Calculated properties

α-selenium(IV) oxide by HSE06+D3(BJ) → absorption edge at α = 10 μm⁻¹ 5.443 eV, power reflection coefficient at 589 nm 11.33 %, 589 nm refractive index 2.014, Im(ñ) at 589 nm 0.000, 193 nm refractive index 2.772, Im(ñ) at 193 nm 1.177 [experimental value: refractive index 1.76 (at 589 nm)]
monoclinic Sn₃Si₃N₈ in Pm by GGA-PBEsol (remark: doubtful: two programs disagree under PBEsol) → formation energy -0.42 eV atom⁻¹
orthorhombic Pt₃Ag₇ in Amm2 by MACE-MPA-0 (machine-learned potential) → formation energy 0.02 eV atom⁻¹
orthorhombic Sr₂Ni₂SiGe₅ in Amm2 by r²SCAN → formation energy -0.46 eV atom⁻¹
monoclinic WV₂MoSe₈ in Cm by r2SCAN+D3(BJ) → lattice parameter a 12.83 Å, lattice parameter b 3.308 Å, unit-cell parameter c 11.46 Å, density 7.003 g/cm3, average distance from each atom to its closest neighbor 2.479 Å, conventional-cell β 98.73 °
Fe3CoPdIr in P3m1 by PET-OMat-S (machine-learned potential) → G_VRH 33.84 GPa, isotropic Young's modulus in the Voigt–Reuss–Hill (VRH) scheme 95.12 GPa, elastic tensor component C11 255.1 GPa, elastic tensor component C12 138.6 GPa, elastic tensor component C13 103.0 GPa, elastic tensor component C33 309.4 GPa
rhombohedral Bi₂Sb₂S₃ in R3̄m by rev-vdW-DF2 → lattice parameter a 4.143 Å, unit-cell parameter c 38.67 Å, density 6.565 g/cm3, average distance from each atom to its closest neighbor 2.839 Å
rhombohedral FeBiO in R3̄m by GAM → electronic DOS in a window of about ±0.2 eV centered on the Fermi energy 0.609 states/eV per atom, maximum local spin moment 3.633 Bohr magnetons